Task: estimate the optB88-vdW result for tetragonal HfZr₂Cu [P4/mmm].
Answer: formation energy -0.1 eV/atom

Task: estimate the r2SCAN+rVV10+SOC result for K2PdPt2Te4 [Fmmm].
Answer: formation energy -0.6 eV/atom